Calculated properties

formula; symmetry; system; theory; remark; result
alpha-quartz SiO2; P3221; interstitial F next to interstitial H, charge 0, atom: O with 1 H at 0.97 Å and 1 Si at 1.65 Å, 1.0 Å from the defect; r²SCAN ΔSCF; such values missed their lab check; "O 1s core-level shift relative to the perfect crystal 0.55 eV; initial-state contribution to the O 1s core-level shift relative to the perfect crystal 0.45 eV; final-state term of the O 1s CLS (referenced to the defect-free bulk) 0.10 eV"
amorphous Ga-Zn oxide (Ga:Zn = 1:5); -; "O atom (of a hydroxyl; neighbours Ga at 1.91 Å (which has 4 O), Zn at 2.02 Å (4 O), Zn at 2.21 Å (4 O); H at 1.015 Å; 1.01 Å from the defect) at interstitial H (charge -1; as a hydroxyl; nearest metals Zn at 2.2 Å, Ga at 2.3 Å, Zn at 2.5 Å, Zn at 2.6 Å and Zn at 2.7 Å)"; LAK ΔSCF on r²SCAN geometries; "a learned potential made the glass; metals trap two of the electrons, and in HSE06 such forms are almost never as stable as charge +1; includes a lasting rearrangement of the glass; without the cell's charged background, about 0.2 eV higher per unit of positive charge"; ΔBE(O 1s) relative to the O mean in the defect-free film 1.24 eV
amorphous oxide with a metal composition of In:Ga:Zn = 3:2:1; -; "O atom (neighbours Ga at 1.83 Å (which has 4 O), Ga at 1.88 Å (4 O), Ga at 1.92 Å (5 O); 2.4 Å from the defect) at an O vacancy (charge 0; the missing O was bonded to 2 In and 2 Ga; nearest metals In at 1.9 Å, Ga at 2.2 Å, In at 2.3 Å, Ga at 2.4 Å and In at 2.9 Å)"; LAK ΔSCF on r²SCAN geometries; "not checked against measurements; a learned potential made the glass"; ΔBE(O 1s) relative to the O mean in the defect-free film 0.80 eV
amorphous SiO2 with a monoclinic HfO2(001) overlayer; -; "O atom (bonded to 1 Si at 1.61 Å and 2 Hf at 2.25 to 2.31 Å; 4.6 Å from the defect's centre; 0.2 Å into the monoclinic HfO2 from the interface) at an O vacancy with 2 La in place of 2 Hf beside it (charge -1; spin moment 1 μB; 0.9 Å into the monoclinic HfO2 from the interface) in a stack"; r²SCAN ΔSCF on HSE06 geometries; "atoms' shifts narrowly missed their lab check; one small model of the interface; the mean of any spin-split line; includes a wider rearrangement of the stack"; ΔBE (O 1s, same atom, with defect minus without) -0.17 eV
bare Mo(110) surface; -; "O atom (bonded to C, and to 2 Mo of the surface; one of 2 alike) of intact adsorbed CoCp(CO)2, 0.89 nm⁻² coverage"; r²SCAN ΔSCF on r²SCAN+rVV10 geometries; not checked against measurements; "core-level O 1s binding-energy shift (relative to O bonded to C in gaseous CoCp(CO)2, after adding the adsorbate-free surface's work function) -3.15 eV; initial-state part of the O 1s shift (relative to O bonded to C in gaseous CoCp(CO)2, after adding the adsorbate-free surface's work function) 0.10 eV; final-state (screening) part of the O 1s shift (relative to O bonded to C in gaseous CoCp(CO)2, after adding the adsorbate-free surface's work function) -3.25 eV"
amorphous In-Ga-Zn oxide (In:Ga:Zn = 4:2:3); -; "O atom (neighbours Ga at 1.83 Å (which has 4 O), Ga at 1.93 Å (4 O), In at 2.20 Å (5 O); 3.68 Å from the defect) at interstitial H (charge -1; as H on metal; nearest metals Ga at 1.8 Å, In at 1.8 Å, Zn at 2.5 Å, In at 2.8 Å and Ga at 2.8 Å)"; r²SCAN ΔSCF; "not checked against measurements; a learned potential made the glass; usually not the lowest form at this charge; without the cell's charged background, about 0.2 eV higher per unit of positive charge"; ΔBE(O 1s) relative to the O mean in the defect-free film 0.31 eV
amorphous Ga2O3; -; "O atom (of a hydroxyl; neighbours Ga at 1.95 Å (which has 5 O), Ga at 1.96 Å (5 O); H at 0.975 Å; 0.98 Å from the defect) at interstitial H (charge +1; as a hydroxyl; nearest metals Ga at 2.3 Å, Ga at 2.4 Å, Ga at 2.5 Å, Ga at 2.7 Å and Ga at 3.1 Å)"; HSE06 ΔSCF on r²SCAN geometries; "a learned potential made the glass; without the cell's charged background, about 0.2 eV higher per unit of positive charge"; ΔBE(O 1s) relative to the O mean in the defect-free film 1.14 eV
amorphous InGaZnO4 of low density (5.24 g/cm³); -; "O atom (neighbours Ga at 1.82 Å (which has 3 O), Zn at 1.86 Å (3 O), In at 2.24 Å (5 O); 2.65 Å from the defect) at an O vacancy holding one H (charge +1; as H on metal; the missing O was bonded to 2 Ga and 2 Zn; nearest metals Ga at 1.8 Å, Ga at 1.9 Å, Zn at 2.6 Å, Zn at 3.3 Å and Zn at 3.6 Å)"; r²SCAN ΔSCF; "not checked against measurements; a learned potential made the glass; without the cell's charged background, about 0.2 eV higher per unit of positive charge"; ΔBE(O 1s) relative to the O mean in the defect-free film 0.41 eV
non-crystalline HfO2 layer over a non-crystalline InGaZnO4 underlayer; -; "O atom (bonded to 3 Ga at 1.86 to 1.93 Å; 4.7 Å into the amorphous InGaZnO4 from the interface) in a stack"; PBEsol ΔSCF on HSE06 geometries; "atoms' shifts narrowly missed their lab check; one small model of the interface"; "O 1s core-level shift with respect to the mean binding energy in the a-InGaZnO4 interior 1.01 eV; initial-state (IS) term of the O 1s core-level shift (CLS) with the mean line inside the amorphous InGaZnO4 taken as zero 0.77 eV; final-state part of the O 1s CLS (vs. a-InGaZnO4 interior mean) 0.24 eV"
bare Ru(0001) surface; -; O atom (bonded to H and C, and to Ru of the surface) of intact adsorbed EtOH, 0.99 nm⁻² coverage; RPBE ΔSCF on r²SCAN+rVV10 geometries; not checked against measurements; core-level O 1s binding-energy shift (relative to O bonded to H and C in gaseous EtOH, after adding the adsorbate-free surface's work function) -1.02 eV
cubic Y2O3; Ia-3; N on O's site next to interstitial H, charge 0, atom: O with 4 Y at 2.23 to 2.37 Å, 2.9 Å from the defect; HSE06 ΔSCF on r²SCAN geometries; such values missed their lab check; O 1s core-level shift relative to the perfect crystal -0.09 eV
amorphous oxide with a metal composition of In:Ga:Zn = 5:1:3; -; "O atom (neighbours Ga at 1.86 Å (which has 4 O), In at 2.10 Å (5 O), In at 2.27 Å (6 O); 2.73 Å from the defect) at an O vacancy (charge +2; the missing O was bonded to 1 In, 1 Ga and 2 Zn; nearest metals Zn at 2.0 Å, Zn at 2.3 Å, In at 2.6 Å, Ga at 2.9 Å and Ga at 3.2 Å)"; LAK ΔSCF on r²SCAN geometries; "not checked against measurements; a learned potential made the glass; includes a lasting rearrangement of the glass; without the cell's charged background, about 0.2 eV higher per unit of positive charge"; ΔBE(O 1s) relative to the O mean in the defect-free film -0.12 eV
α-Al2O3; R-3c; Zn on Al's site next to a vacancy of O, charge -1, atom: O with 3 Al at 1.81 to 1.91 Å and 1 Zn at 2.06 Å, 2.1 Å from the defect; r²SCAN ΔSCF; such values missed their lab check; "O 1s core-level shift relative to the perfect crystal -1.02 eV; initial-state contribution to the O 1s core-level shift relative to the perfect crystal -0.81 eV; final-state term of the O 1s CLS (referenced to the defect-free bulk) -0.21 eV"
amorphous HfO2 on amorphous InGaZn4O7; -; "O atom (bonded to 4 Hf at 2.01 to 2.80 Å; 2.6 Å into the amorphous HfO2 from the interface) in a stack"; r²SCAN ΔSCF on HSE06 geometries; "atoms' shifts narrowly missed their lab check; one small model of the interface; includes this model's interface dipole"; O 1s core-level shift with respect to the mean binding energy in the a-InGaZn4O7 interior -0.82 eV
bare Ta(110) surface; -; "O atom (in CO; bonded to C, and to 3 Ta of the surface) of the adsorbed product of the step Ru(dmbd)(CO)3 → Ru(dmbd)(CO)2* + CO* (dmbd = 2,3-dimethylbutadiene), 0.81 nm⁻² coverage"; RPBE ΔSCF on r²SCAN+rVV10 geometries; "not checked against measurements; the product may have lower forms"; vacuum-referenced O 1s BE shift (WF of the adsorbate-free surface added) from O bound to C in Ru(DMBD)(CO)3 vapor -2.05 eV
amorphous oxide with a metal composition of In:Ga:Zn = 2:1:1; -; "O atom (of a hydroxyl; neighbours Ga at 1.84 Å (which has 4 O), In at 2.12 Å (5 O); H at 1.018 Å; 1.02 Å from the defect) at interstitial H (charge -1; as a hydroxyl; nearest metals Ga at 2.4 Å, Zn at 2.5 Å, In at 2.6 Å, Zn at 2.7 Å and Ga at 3.1 Å)"; r²SCAN ΔSCF; "a learned potential made the glass; metals trap two of the electrons, and in HSE06 such forms are almost never as stable as charge +1; includes a lasting rearrangement of the glass; without the cell's charged background, about 0.2 eV higher per unit of positive charge"; ΔBE(O 1s) relative to the O mean in the defect-free film 1.11 eV
amorphous Si3N4 with areal densities of 4.3 × 10¹⁴ NH2/cm² and 4.3 × 10¹⁴ NH/cm²; -; "O atom (in C9H10O2Ru; bonded to C, and to Si of the surface) of reacted RuCpEt(CO)2 (inserted into a surface Si-N bond), 0.86 nm⁻² coverage"; HSE06 ΔSCF on r²SCAN+rVV10 geometries; "not checked against measurements; one small patch, and a learned potential made the glass; the surface is metastable, as it has a lower form; other products may be lower"; core-level O 1s binding-energy shift (relative to O bonded to C in gaseous RuCpEt(CO)2) -2.87 eV
Ru(0001)/amorphous SiO2/Ru(0001) with an excess of 1.1 O atoms nm⁻²; -; "O atom (bonded to 2 Si at 1.66 to 1.67 Å and 1 Ru at 2.44 Å; 2.5 Å into the amorphous SiO2 from the electrode's outer plane) in a stack"; PBEsol ΔSCF on r²SCAN geometries; "atoms' shifts narrowly missed their lab check; one small model of the interface; the shift's zero is unsure by a few tenths of an eV"; "O 1s core-electron binding energy shift (ΔCEBE), zeroed at the mean for amorphous SiO2 lying 3 to 5.5 Å from the metal -0.10 eV; initial-state O 1s binding-energy shift, referenced to the average in the a-SiO2 at 3–5.5 Å from the metal 0.68 eV; ΔBE(O 1s) from final-state screening (vs. a-SiO2 average at 3–5.5 Å from the metal) -0.78 eV"
amorphous oxide with a metal composition of In:Ga:Zn = 3:1:2; -; "O atom (of a hydroxyl; neighbours Zn at 1.97 Å (which has 3 O), In at 2.15 Å (6 O), In at 2.35 Å (5 O); H at 1.024 Å; 1.02 Å from the defect) at an O vacancy holding two H (charge +2; as one H on metal and a hydroxyl; the missing O was bonded to 1 In, 1 Ga and 2 Zn; nearest metals Zn at 1.7 Å, Ga at 2.0 Å, Zn at 2.1 Å, In at 3.0 Å and Ga at 3.4 Å)"; HSE06 ΔSCF on r²SCAN geometries; "a learned potential made the glass; includes a lasting rearrangement of the glass; without the cell's charged background, about 0.2 eV higher per unit of positive charge"; ΔBE(O 1s) relative to the O mean in the defect-free film 1.20 eV
amorphous In-Ga-Zn oxide (In:Ga:Zn = 2:1:3); -; "O atom (neighbours Ga at 1.89 Å (which has 4 O), In at 2.14 Å (5 O), In at 2.24 Å (5 O), In at 2.32 Å (5 O); 2.71 Å from the defect) at interstitial H (charge -1; as H on metal; nearest metals Ga at 1.7 Å, Zn at 2.0 Å, Zn at 2.4 Å, Zn at 2.8 Å and Zn at 3.2 Å)"; HSE06 ΔSCF on r²SCAN geometries; "not checked against measurements; a learned potential made the glass; usually not the lowest form at this charge; without the cell's charged background, about 0.2 eV higher per unit of positive charge"; ΔBE(O 1s) relative to the O mean in the defect-free film -0.21 eV
Al2O3 layer on the (001) surface of germanium; -; "O atom (bonded to 2 Ge at 1.78 to 1.80 Å with an angle of 136°; 0.2 Å into the amorphous Al2O3 from the interface) in a stack"; r²SCAN ΔSCF on HSE06 geometries; "atoms' shifts narrowly missed their lab check; one small model of the interface"; O 1s core-level shift with respect to the mean binding energy in the a-Al2O3 interior -0.87 eV
amorphous In-Ga-Zn oxide (In:Ga:Zn = 1:1:4); -; "O atom (neighbours Zn at 1.94 Å (which has 4 O), Zn at 2.07 Å (4 O), Zn at 2.10 Å (4 O), In at 2.18 Å (4 O); 1.91 Å from the defect) at an O vacancy holding one H (charge -1; as H on metal; the missing O was bonded to 4 Zn; nearest metals Zn at 1.9 Å, Zn at 2.1 Å, Zn at 2.1 Å, Zn at 2.8 Å and Zn at 3.0 Å)"; LAK ΔSCF on r²SCAN geometries; "not checked against measurements; a learned potential made the glass; it may ionize in a larger cell; metals trap two of the electrons, and in HSE06 such forms are almost never as stable as charge +1; without the cell's charged background, about 0.2 eV higher per unit of positive charge"; ΔBE(O 1s) relative to the O mean in the defect-free film -0.96 eV
(001)Si/SiO2 structure (model no. 2); -; "O atom (bonded to 2 Si at 1.59 to 1.84 Å with an angle of 90°; 0.0 Å from the defect's centre; 2.6 Å into the amorphous SiO2 from the interface) at an O dangling bond (backed by one Si) (charge -1; 2.6 Å into the amorphous SiO2 from the interface) in a stack"; PBEsol ΔSCF on HSE06 geometries; "atoms' shifts narrowly missed their lab check; one small model of the interface"; "O 1s binding energy shift relative to the average inside the defect-free amorphous SiO2 -3.07 eV; O 1s binding energy shift due to initial-state effects, relative to the line averaged over the interior of the amorphous SiO2 before the defect is introduced -2.61 eV; final-state contribution to the O 1s core-level shift relative to the mean line inside defect-free amorphous SiO2 -0.46 eV"
amorphous Al2O3 on amorphous Si3N4; -; "O atom (bonded to 3 Al at 1.78 to 1.82 Å; 0.4 Å into the amorphous Al2O3 from the interface) in a stack"; PBEsol ΔSCF on HSE06 geometries; "atoms' shifts narrowly missed their lab check; one small model of the interface"; "O 1s core-level shift with respect to the mean binding energy in the a-Al2O3 interior -0.20 eV; initial-state (IS) term of the O 1s core-level shift (CLS) with the mean line inside the amorphous Al2O3 taken as zero -0.05 eV; final-state part of the O 1s CLS (vs. a-Al2O3 interior mean) -0.15 eV"